Calculated properties

r2SCAN gives Pb2Sb2O7 in Ima2 a net magnetic moment μ of 0.00 Bohr magnetons per atom.

r2SCAN gives V3Ti in Fm-3m, No. 225 a net magnetic moment μ of 0.22 Bohr magnetons per atom.

r2SCAN+rVV10 predicts that MoSb2O4(TeO3)2 in C2/c has a net magnetic moment μ of 0.00 Bohr magnetons per atom.

r2SCAN gives Sc4FeAl3 in Im-3m a net magnetic moment μ of 0.07 Bohr magnetons per atom.

r2SCAN+U gives o-MnYbO3 (remark: the magnetic order is undecided) a net magnetic moment μ of 0.60 Bohr magnetons per atom.

r2SCAN+U gives Co7MgB16O32 in C2, No. 5 a net magnetic moment μ of 0.05 Bohr magnetons per atom.

r2SCAN+rVV10 predicts that NbK3Te4 in Pnma, No. 62 has a net magnetic moment μ of 0.00 Bohr magnetons per atom.

HSE06 predicts that Ba2ZnWO6 in Fm-3m has a net magnetic moment μ of 0.00 Bohr magnetons per atom.

r2SCAN+rVV10 gives Cu2GeTe2S in Imm2 a net magnetic moment μ of 0.00 Bohr magnetons per atom.

PBEsol predicts that Zr4HfN6 in Cmcm, No. 63 has a net magnetic moment μ of 0.00 Bohr magnetons per atom.

r2SCAN+rVV10 gives Zn3Sb2 in C2/m, No. 12 a net magnetic moment μ of 0.00 Bohr magnetons per atom.

r2SCAN+rVV10 predicts that W5N6 in P63/mcm, No. 193 has a net magnetic moment μ of 0.00 Bohr magnetons per atom.

HSE06 predicts that PtAgPS2 in P21/c, No. 14 has a net magnetic moment μ of 0.00 Bohr magnetons per atom.

r2SCAN gives Ca2AgGa7 in P-4m2 a net magnetic moment μ of 0.00 Bohr magnetons per atom.

r2SCAN predicts that Sn3AuBa in I4mm, No. 107 has a net magnetic moment μ of 0.00 Bohr magnetons per atom.

HSE06 gives BaBi2O6 in P-31m a net magnetic moment μ of 0.00 Bohr magnetons per atom.